DFT results

- wurtzite AlN (P6_3mc, No. 186), (Ga_{Al} + Hf_{Al}) complex, charge 0, spin 1/2, about C1 symmetry: DD-PBE0 on HSE06 geometries net unpaired spin on all aluminum atoms combined 0.34 electrons, net unpaired spin on all gallium atoms combined 0.01 electrons, net unpaired spin on all hafnium atoms combined 0.32 electrons, net unpaired spin on all nitrogen atoms combined 0.32 electrons
- α-Al2O3 (R-3c), C on O's site next to Ge on Al's site, charge 0, spin 1/2, about C1 symmetry: r2SCAN on HSE06 geometries net unpaired spin on all aluminum atoms combined 0.07 electrons, net unpaired spin on all carbon atoms combined 0.74 electrons, net unpaired spin on all germanium atoms combined 0.01 electrons, net unpaired spin on all oxygen atoms combined 0.18 electrons
- C-type Y2O3, (Al_{Y} + Ge_{Y}) complex, charge 0, spin 1/2, on the Y site with 6 O at a mean 2.28 Å and the Y site with 6 O at a mean 2.28 Å, about C1 symmetry: PBEsol on HSE06 geometries (remark: this charge is never the stable one) net unpaired spin on all aluminum atoms combined 0.00 electrons, net unpaired spin on all germanium atoms combined 0.44 electrons, net unpaired spin on all oxygen atoms combined 0.51 electrons, net unpaired spin on all yttrium atoms combined 0.05 electrons
- monoclinic Ga2O3, (Al_{Ga} + Be_{Ga}) complex, charge +1, spin 1, on the Ga site with 4 O at a mean 1.84 Å and the Ga site with 6 O at a mean 2.00 Å, about C1 symmetry: PBEsol on HSE06 geometries net unpaired spin on all aluminum atoms combined 0.00 electrons, net unpaired spin on all beryllium atoms combined -0.01 electrons, net unpaired spin on all gallium atoms combined -0.03 electrons, net unpaired spin on all oxygen atoms combined 2.04 electrons
- ferroelectric orthorhombic HfO2, (Al_{Hf} + Va_{O}) complex, charge 0, spin 1/2, on the O site with 4 Hf at a mean 2.18 Å, about C1 symmetry: HSE06 (remark: the electron may be partly the host's own) net unpaired spin on all aluminum atoms combined 0.00 electrons, net unpaired spin on all hafnium atoms combined 0.67 electrons, net unpaired spin on all oxygen atoms combined 0.33 electrons
- rutile GeO2, (Al_{Ge} + Al_{Ge}) complex, charge -1, spin 1/2, about Cs symmetry: HSE06 net unpaired spin on all aluminum atoms combined -0.01 electrons, net unpaired spin on all germanium atoms combined -0.01 electrons, net unpaired spin on all oxygen atoms combined 1.03 electrons